DFT results

With PBEsol, we obtain for Mo$_{5}$Ru$_{3}$ (P4/mmm) a formation energy from the elements of 0.25 eV per atom.
With r²SCAN, we obtain for Cs2AsBr5 (I4mm) a formation energy from the elements of -1.43 eV per atom.
With PBEsol, we obtain for In$_{2}$Al$_{2}$N$_{3}$As (R3m) a formation energy from the elements of -0.47 eV per atom.
Calculations on Ta2NbMoC3 (R3m) with r²SCAN+D3(BJ)+SOC yield a formation energy from the elements of -0.49 eV per atom.
With r²SCAN, we obtain for SnWPt$_{2}$S$_{4}$Se$_{4}$ (C2/m) (remark: doubtful: it includes the strain energy of another functional's geometry) a formation energy from the elements of -0.46 eV per atom.
With LDA, we obtain for lithium tetraselenophosphate (P$\bar{4}$3m) a formation energy from the elements of -0.73 eV per atom.
With HSE06, we obtain for Nb$_{3}$V$_{3}$C$_{5}$N (P4/mmm) a formation energy from the elements of -0.61 eV per atom.
Calculations on Au2AgIn (C2/m) with LDA (remark: doubtful: it includes the strain energy of another functional's geometry) yield a formation energy from the elements of -0.14 eV per atom.
With r²SCAN, we obtain for In$_{2}$Al$_{5}$P$_{3}$Bi$_{4}$ (R3m) a formation energy from the elements of -0.15 eV per atom.
With SevenNet-0+D3(BJ) (machine-learned potential), we obtain for TiSnPtS6 (R3) (remark: doubtful: it relaxed to a cell whose proportions differ from the given one's by over 8%) a formation energy from the elements of -0.78 eV per atom.
Calculations on Sr$_{6}$Ir$_{3}$ZnCd$_{2}$ (Cm) with PBEsol yield a formation energy from the elements of -0.16 eV per atom.
With r²SCAN, we obtain for Nb$_{2}$ReZn (P4/mmm) a formation energy from the elements of -0.13 eV per atom.
With HSE06, we obtain for lead metatantalate (P4/mmm) a formation energy from the elements of -2.57 eV per atom.
With PBEsol, we obtain for Si$_{3}$CN$_{4}$ (Pm) a formation energy from the elements of -0.47 eV per atom.
Calculations on Tl2SeSO5 (P1) with r²SCAN+rVV10 yield a formation energy from the elements of -1.03 eV per atom.
With PBEsol, we obtain for Sn$_{5}$Si$_{2}$C (P3m1) a formation energy from the elements of 0.41 eV per atom.
With PBEsol, we obtain for Mg$_{2}$InSbO$_{6}$ (R3) a formation energy from the elements of -2.07 eV per atom.
Calculations on Hf$_{4}$CuN$_{2}$S (P$\bar{6}$m2) with r²SCAN yield a formation energy from the elements of -1.30 eV per atom.
Calculations on CdZrGeO$_{5}$ (C2/c) with LDA (remark: doubtful: it includes the strain energy of another functional's geometry) yield a formation energy from the elements of -2.43 eV per atom.
Calculations on BaAuP (I4$_{1}$md) with vdW-DF2 yield a formation energy from the elements of -0.95 eV per atom.
With PBEsol, we obtain for Ti$_{4}$Cu$_{3}$Hg (I4/mmm) a formation energy from the elements of -0.05 eV per atom.
With MS0, we obtain for NaGaGeO4 (I-4) a formation energy from the elements of -1.97 eV per atom.
With HSE06, we obtain for HgGeF$_{6}$ (R$\bar{3}$) a formation energy from the elements of -2.19 eV per atom.
Calculations on LiPtGa (P63/mmc) with HSE06 yield a formation energy from the elements of -0.78 eV per atom.
With r²SCAN+D3(BJ), we obtain for VWS3Se (P3m1) a formation energy from the elements of -0.98 eV per atom.
With BLYP, we obtain for Rh$_{10}$SnPb (C2/m) a formation energy from the elements of 0.04 eV per atom.
With r²SCAN+D3(BJ), we obtain for BiSb$_{3}$P$_{4}$Te$_{4}$ (P1) a formation energy from the elements of 0.10 eV per atom.
With MACE-MPA-0 (machine-learned potential), we obtain for W$_{3}$Ta (Pm$\bar{3}$n) a formation energy from the elements of 0.11 eV per atom.
Calculations on BaSrAg$_{2}$Se$_{3}$ (Cm) with r²SCAN yield a formation energy from the elements of -1.38 eV per atom.
Calculations on HfIrCu$_{2}$ (P4/mmm) with HSE06 (remark: doubtful: it includes the strain energy of another functional's geometry) yield a formation energy from the elements of -0.32 eV per atom.
Calculations on cubic mercuric fluoride with rev-vdW-DF2 yield a formation energy from the elements of -1.47 eV per atom. As measured, it has a formation enthalpy of -422.6 kJ/mol (cubic, 298 K).
Calculations on Sn$_{7}$STe$_{6}$ (R$\bar{3}$m) with LDA yield a formation energy from the elements of -0.27 eV per atom.